Simulation summary

At the PET-MAD-S 1.6 (machine-learned potential) level, a neutral bismuth vacancy (V$_\text{Bi}$) in Zr$_{10}$Ga$_3$Bi$_3$ intermetallic [P$\bar{6}$2m, no. 189] (relative to the pure elements, supercell of 32 atoms) shows an energy of formation of 2.9 eV.

At the r²SCAN level, neutral antisite iridium on the aluminum sublattice (Ir$_\text{Al}$) (next to 6 Al, 4 Cu and 3 Ir) in IrAgCu$_2$Al$_4$ intermetallic [P3m1, no. 156] (relative to the pure elements, supercell of 32 atoms) shows an energy of formation of 1.4 eV.

According to r²SCAN, a rhenium-on-magnesium substitution (Re$_\text{Mg}$) in α-Mg$_2$C$_3$ (substituted fraction x = 1/16) has a net spin magnetisation per cell of 1 μ_B.

At the AM05 level, a neutral gold vacancy (V$_\text{Au}$) (4-fold site) in YAu$_2$GaAl intermetallic [P4/nmm, no. 129] (cell size N$_{atoms}$ = 30) shows a near-Fermi-level density of states (DOS, window half-width ≈ 0.4 eV) of 0.486 states/eV per atom.

According to BLYP, the (110) surface of Co3Cu4 [Imm2] (10.1 Å film) has a total magnetic moment per atom of 0.7 μB/atom.

According to HSE12s, Ta$_5$Fe intermetallic [C2/m, no. 12] (remark: doubtful) has a V/N of 18 Å³ per atom.

At the AM05 level, Sn substituting for Co in C15 TiCo2 [Fd-3m] (1 in 16) shows a near-Fermi-level density of states (DOS, window half-width ≈ 0.4 eV) of 1.434 states/eV per atom.

According to r²SCAN, a copper-on-cobalt substitution (Cu$_\text{Co}$) in Co$_2$NiGa$_3$ intermetallic [P4/mmm, no. 123] (substituted fraction x = 1/8) has a near-Fermi-level density of states (DOS, window half-width ≈ 0.4 eV) of 0.512 states/eV per atom.